Sc4La4SeS (C2/m) by GGA-PBEsol (remark: without LO-TO splitting) → highest zone-center phonon frequency 361 cm-1
In2CdSiN4 (I-42m), at 10 GPa by r²SCAN (remark: without LO-TO splitting) → highest zone-center phonon frequency 842 cm-1